Simulation summary

r²SCAN predicts that CoHf3Sb2Zr3 (P-62m, no. 189) has an incompressibility of 127 GPa.

r²SCAN predicts that CaO6Ru2Sr (C2/m, no. 12) has an incompressibility of 176 GPa.

MACE-MPA-0 (machine-learned potential) predicts that CaCl6KNaSr (R3, no. 146) has an incompressibility of 22 GPa.

GGA-PBEsol predicts that Zr2PdZn (Fm-3m) has an incompressibility of 133 GPa.

LDA gives silicon disulfide (P4_2/nmc, no. 137) an incompressibility of 41 GPa.

MACE-MPA-0 (machine-learned potential) predicts that Au2InSb (P-1, no. 2) has an incompressibility of 68 GPa.

GGA-PBEsol gives SbZn2Zr (I-4m2, no. 119) an incompressibility of 105 GPa.

PET-OMat-S (machine-learned potential) predicts that UPdBi2 (P4/nmm) has an incompressibility of 66 GPa.